First-principles data

With PBEsol on r2SCAN+rVV10 geometries, we obtain for a shorted capacitor of polar (Pca21) Hf0.5Zr0.5O2 (111) between Pt(111) electrodes (6 cation planes thick, ordered alloy, fcc Pt strained to fit the film, abrupt single-domain model, polarization counted from cubic fluorite, with 1 O added for each outermost cation at its top interface, polarized toward the top interface) (remark: not checked against measurements; an electrode reconstructed; an energy is sensitive to the k-mesh; an electrode reconstructed in the reference capacitor; includes any change in the interface's reconstruction) a ΔE vs. stoichiometric interface (ref. O₂, 0 K, no correction) of -0.82 eV per O added.
With PBEsol on r2SCAN+rVV10 geometries, we obtain for a shorted capacitor of polar (Pca21) ZrO2 (001) between Mo(110) electrodes (8 cation planes thick, bcc Mo strained to fit the film, abrupt single-domain model, polarization counted from cubic fluorite, with 1/2 O added for each outermost cation at its top interface, polarized away from the top interface) (remark: not checked against measurements; includes any change in the interface's reconstruction) a ΔE vs. stoichiometric interface (ref. O₂, 0 K, no correction) of -3.95 eV per O added.
Calculations on a polar Pca2_1 Hf₀.₅Zr₀.₅O₂(001) slab between the O faces of two RuO₂(100) electrodes shorted together (8 cation planes thick, ordered alloy, rutile RuO2 strained to fit the film, abrupt single-domain model, polarization counted from cubic fluorite, with 1/2 O added for each outermost cation at its top interface, polarized away from the top interface) with PBEsol with a finer k-mesh on r2SCAN+rVV10 geometries (remark: not checked against measurements; the film became distorted at an interface; the reference film became distorted at an interface; includes any change in the interface's reconstruction) yield a ΔE vs. stoichiometric interface (ref. O₂, 0 K, no correction) of 0.54 eV per O added.